Computed values

Task: estimate the r²SCAN result for tetragonal InAu4Y [P4/mmm].
Answer: V/N 20.2 Å³/atom

Q: What does r²SCAN give for Ni2RhP [Cmcm]?
A: The bare intraband plasma frequency ħω_p is 3.83 eV, the unscreened plasma energy (minimum over polarisation directions) is 3.38 eV, the position of the lowest plasmon resonance is 22.49 eV, the −ε′/ε″ (633 nm) is 0.12, the solar-weighted absorptance of an optically thick sample is 40 % and the VLT (10 nm film) is 25 %.

Task: estimate the r²SCAN+U+rVV10 result for cubic VNa6Br8 [Fm-3m].
Answer: magnetization 0.087 T

Q: What does r²SCAN give for Mg4In5Sn2 [P2/m]?
A: The distance between the nearest indium and tin atoms is 3.03 Å, the nearest-neighbour In–In distance is 3.04 Å and the distance between the nearest magnesium and indium atoms is 3.06 Å.

Task: estimate the r²SCAN shifted to the HSE06 gap result for monoclinic ZnHg2BaF8 [P2/m].
Answer: real part of the refractive index at 589 nm with the electric field 36° off the a axis 1.62, refractive index along the b axis at 589 nm 1.67 and principal index of refraction at λ = 589 nm with vibration direction 36° from c 1.67

Task: estimate the r²SCAN shifted to the HSE06 gap result for monoclinic SrB2S4 [P21/c].
Answer: direct optical absorption onset E_onset at 1 μm⁻¹ 4.06 eV, theoretical absorption onset relative to the band gap 0.24 eV, direct optical absorption onset E_onset at 10 μm⁻¹ 4.67 eV, α at 589 nm (direct transitions only) 0.00 per μm and theoretical maximum power conversion efficiency of a 0.5 μm thick solar cell from direct absorption 0.1 %

Q: What does r²SCAN+U shifted to the HSE06 gap give for monoclinic Ni2Rb2PoO6 [C2/m]?
A: The theoretical absorption onset relative to the band gap is 0.57 eV, the direct optical absorption onset E_onset at 10 μm⁻¹ is 3.84 eV, the α at 589 nm (direct transitions only) is 0.00 per μm and the theoretical maximum power conversion efficiency of a 0.5 μm thick solar cell from direct absorption is 3.7 %.

Task: estimate the r²SCAN result for tetragonal PtRh12Fe3 [P4/mmm].
Answer: average QTAIM atomic volume of Fe 9.9 Å3, average QTAIM atomic volume of Rh 14.4 Å3 and average QTAIM atomic volume of Pt 15.7 Å3

Task: estimate the r²SCAN result for orthorhombic CdRbCs2F5 [Immm].
Answer: hole eff. mass (a direction) 0.68 m_0

Q: What does r²SCAN+U give for monoclinic PuCsCl4 [P21/c]?
A: The electric field gradient Vzz at Cs is -6.00 ×10²¹ V/m², the η of the EFG at Cs is 0.63, the size of the Cs NMR quadrupolar coupling CQ is 0.497 MHz and the highest nuclear quadrupole resonance frequency of cesium is 0.102 MHz.

Task: estimate the r²SCAN+rVV10 result for monoclinic UTl2RbBr8 [P2/m].
Answer: electron effective mass for density of states calculations 14 m_0, effective density of states for electrons at room temperature 1.3e+21 cm⁻³, energy difference from the first conduction band to the next with the same spin 0.00 eV, hole effective mass mp* 5.5 m_0, hole DOS effective mass 7.8 m_0 and effective density of states in the valence band at room temperature 5.5e+20 cm⁻³

Q: What does r²SCAN + spin-orbit coupling give for Ba5HfN4F2 [Amm2]?
A: The spin-splitting energy ΔE (VB) is 6 meV and the conduction-band spin splitting is 0.00 meV.

Q: What does r²SCAN give for cubic Cu3Ge [Pm-3m]?
A: The density of electronic states at εF is 0.30 per eV per atom.

Q: What does r²SCAN give for Sc6As2P3S [C2/m]?
A: The free-carrier plasma frequency is 3.42 eV, the RMS Fermi velocity is 7.08 ×10⁵ m/s, the product of resistivity and mean free path is 30.5 ×10⁻¹⁶ Ω m², the lowest Drude plasma frequency is 3.03 eV, the ħω_p (max) is 3.68 eV and the ρλ product along the best axis is 26.9 ×10⁻¹⁶ Ω m².

Task: estimate the r²SCAN result for AmN [Fm-3m].
Answer: free-carrier plasma frequency 3.64 eV, RMS Fermi velocity 2.81 ×10⁵ m/s, product of resistivity and mean free path 10.5 ×10⁻¹⁶ Ω m² and transport spin polarization 100 %

Task: estimate the r²SCAN+U result for tetragonal In2Co2O7 [I41/amd].
Answer: distance between the nearest cobalt and oxygen atoms 1.86 Å and distance between the nearest indium and oxygen atoms 2.08 Å